Computed values

Formula, Space group, System, Method, Result
ordered In0.5Ga0.5P0.25As0.75, P3m1, -, vdW-DF3-opt2, lowest zone-center optical phonon frequency (negative if imaginary) 36.42 cm⁻¹
BaSrMgAs2, Cmc21, at 0.5 GPa, GGA-PBEsol, calculated energy gap 0.9 eV
ordered Si0.5Ge0.5O2, P1, -, GGA-PBEsol, V/N 16 Å³ per atom
FrBiCl6, R-3, -, GGA-PBEsol, bulk modulus 8 GPa